{"compound": "Bi3V3N8", "space_group": "Pm", "system": "-2.4% uniaxial strain along [100]", "method": "r2SCAN+D3(BJ)", "computed Eg (direct) [eV]": 0.851}
{"compound": "orthorhombic TiNiSi4", "space_group": "Amm2", "method": "PBEsol", "cell volume per atom [A^3/atom]": 13.1}
{"compound": "monoclinic Ag5CuSn2", "space_group": "Pm", "system": "[100] axis strained uniaxially by -3%", "method": "PBE", "lattice parameter a [Å]": 4.995, "b-axis length [Å]": 4.818, "unit-cell parameter c [Å]": 6.168, "density [g cm⁻³]": 9.400, "average nearest-neighbor distance [Å]": 2.871, "shortest bond length from Sn to its first coordination sphere [Å]": 2.831}
{"compound": "Ba2ScBiO6", "space_group": "P4/mmm", "method": "PBE", "density [g cm⁻³]": 6.753, "average nearest-neighbor distance [Å]": 2.265, "lattice parameter a [Å]": 4.254, "unit-cell parameter c [Å]": 8.487, "average Bi-site bond length (6 nearest neighbors) [Å]": 2.114}
{"compound": "orthorhombic-I hafnia", "space_group": "Pbca", "system": "biaxially strained by +0.8% in the (100) plane", "method": "PBEsol", "largest O–ligand distance in the first coordination shell [Å]": 2.213, "relative change in the (100) interplanar spacing [%]": -0.714}
{"compound": "hexagonal Li3Sb", "space_group": "P63/mmc", "method": "PBE", "VRH shear modulus G [GPa]": 24.07, "E_VRH [GPa]": 56.50, "elastic tensor component C11 [GPa]": 73.71, "elastic tensor component C12 [GPa]": 15.74, "elastic tensor component C13 [GPa]": 2.08}
{"compound": "TiVCo2", "space_group": "Pmm2", "system": "-1.2% biaxial strain in the (001) plane", "method": "PET-OMAD-S (machine-learned potential)", "cell volume per atom [A^3/atom]": 11.8}
{"compound": "trigonal TiSnSe4", "space_group": "P3m1", "system": "[0001] axis strained uniaxially by +1.5%", "method": "PBE+D3(BJ)", "cell volume per atom [A^3/atom]": 23.8}
{"compound": "trigonal Nb6CN2", "space_group": "P-3m1", "system": "biaxially strained by -1% in the (0001) plane", "method": "r2SCAN", "strain energy [meV per atom]": 3.826, "mean biaxial stress (tension positive) [GPa]": -4.130}
{"compound": "NbWS3Te", "space_group": "P3m1", "system": "-0.8% biaxial strain in the (0001) plane", "method": "PBE+D3(BJ)", "lattice parameter a [Å]": 3.285, "unit-cell parameter c [Å]": 12.29, "density [g cm⁻³]": 7.239, "average nearest-neighbor distance [Å]": 2.484, "shortest bond length from Te to its first coordination sphere [Å]": 2.719, "largest Te–ligand distance in the first coordination shell [Å]": 2.719}
{"compound": "hexagonal cadmium sulphide", "space_group": "P63/mmc", "system": "[11-20] axis strained uniaxially by +1%", "method": "PBEsol", "computed Eg (direct) [eV]": 0.607, "measured": "unstrained CdS (wurtzite, P63mc): band gap = 2.5 eV"}
{"compound": "trigonal Cr2PI", "space_group": "P3m1", "method": "rev-vdW-DF2", "density [g cm⁻³]": 5.454, "average nearest-neighbor distance [Å]": 2.383, "lattice parameter a [Å]": 3.617, "unit-cell parameter c [Å]": 7.038, "mean radius of the first coordination shell around the chromium site [Å]": 2.338}
{"compound": "rhombohedral ScB4As5", "space_group": "R3m", "method": "LDA", "N(E) within ~0.2 eV of EF [states/eV per atom]": 0.398}
{"compound": "orthorhombic RuCuAl2", "space_group": "Cmme", "system": "[100] axis strained uniaxially by -1.2%", "method": "PBEsol", "N(E) within ~0.2 eV of EF [states/eV per atom]": 0.458, "strain energy [meV per atom]": 1.865, "stress along the uniaxial loading direction (positive for tension) [GPa]": -4.018}
{"compound": "cubic NiCo2Se4", "space_group": "Fd-3m", "system": "biaxially strained by -2% in the (001) plane", "method": "PET-OMat-S (machine-learned potential)", "strain energy [meV per atom]": 7.032, "mean biaxial stress (tension positive) [GPa]": -3.364}
{"compound": "cubic NaCu2", "space_group": "Fd-3m", "system": "with the lattice vectors of NaAg2", "method": "LDA", "remark": "without LO-TO splitting", "maximum zone-center phonon frequency (no LO-TO splitting) [cm^-1]": 164}
{"compound": "tetragonal LaBiGa2O6", "space_group": "P4/mmm", "method": "PBE", "cell volume per atom [A^3/atom]": 11.9}
{"compound": "trigonal Mo4S3Se3Te2", "space_group": "P3m1", "method": "MACE-MPA-0 (machine-learned potential)", "remark": "doubtful: it includes the strain energy of another functional's geometry", "ΔHf [eV atom⁻¹]": -0.58}
{"compound": "gallium(II) sulfide", "system": "2D slab, in-plane uniaxial ε = -0.5%, ⊥ shortest lattice translation", "method": "RPBE", "strain energy [meV per atom]": 0.183, "uniaxial membrane stress (negative in compression) [N/m]": -0.396}
{"compound": "monoclinic K2SnGeCl6", "space_group": "Pm", "method": "LDA", "computed energy gap [eV]": 3.01}
{"compound": "tetragonal PbVO3", "space_group": "P4mm", "system": "biaxially strained by +2.25% in the (001) plane", "method": "r2SCAN", "magnetization M [μ_B/atom]": 0.00}
{"compound": "hexagonal LaAg2Al3", "space_group": "P6/mmm", "method": "MACE-MPA-0 (machine-learned potential)", "bulk modulus [GPa]": 84}
{"compound": "orthorhombic Pt3NiCu8", "space_group": "Pmmm", "system": "[100] axis strained uniaxially by -0.75%", "method": "PBEsol", "lattice parameter a [Å]": 3.637, "b-axis length [Å]": 3.692, "unit-cell parameter c [Å]": 11.02, "density [g cm⁻³]": 12.94, "average nearest-neighbor distance [Å]": 2.579, "shortest bond length from Cu to its first coordination sphere [Å]": 2.565}
{"compound": "rhombohedral Zr4VC5", "space_group": "R-3m", "system": "biaxially strained by -0.75% in the (0001) plane", "method": "PBEsol", "lattice parameter a [Å]": 3.213, "unit-cell parameter c [Å]": 39.56, "density [g cm⁻³]": 6.704, "average nearest-neighbor distance [Å]": 2.263, "shortest bond length from V to its first coordination sphere [Å]": 2.166, "largest V–ligand distance in the first coordination shell [Å]": 2.166}
{"compound": "hexagonal LiBaBi", "space_group": "P-62m", "method": "PBE+D3(BJ)", "bulk modulus [GPa]": 29}
{"compound": "zincblende magnesium telluride", "method": "r2SCAN", "bulk modulus [GPa]": 37}
{"compound": "orthorhombic Ba2SrTi3O9", "space_group": "Cmmm", "system": "at 4 GPa", "method": "r2SCAN", "electron effective mass [m0]": 0.61}
{"compound": "HfZrTi2O8", "space_group": "Pmm2", "system": "+3.6% uniaxial strain along [001], other dimensions held", "method": "MACE-MPA-0+D3(BJ) (machine-learned potential)", "lowest zone-centre optic mode frequency (negative when imaginary) [cm^-1]": -157.3}
{"compound": "hexagonal V6BiSb", "space_group": "P-6m2", "system": "biaxially strained by +3% in the (11-20) plane", "method": "PBEsol", "computed energy gap [eV]": 0.00}
{"compound": "orthorhombic HfVO2S2", "space_group": "Cmmm", "system": "at 16 GPa", "method": "PBEsol", "N(E) within ~0.2 eV of EF [states/eV per atom]": 0.600, "spin polarization around the Fermi energy [%]": 82.47, "largest local spin magnetic moment μ_spin [μB]": 0.881}
{"compound": "orthorhombic WRuIrCo", "space_group": "Pmmm", "system": "[100] axis strained uniaxially by -0.75%", "method": "revPBE", "N(E) within ~0.2 eV of EF [states/eV per atom]": 0.512, "⟨vF⟩ [10⁵ m/s]": 4.750}
{"compound": "Li5AuCl6", "space_group": "C2/m", "method": "LDA", "density [g cm⁻³]": 3.651, "average nearest-neighbor distance [Å]": 2.383, "lattice parameter a [Å]": 18.61, "b-axis length [Å]": 3.553, "unit-cell parameter c [Å]": 6.297, "lattice parameter β (conventional cell) [degrees]": 103.9}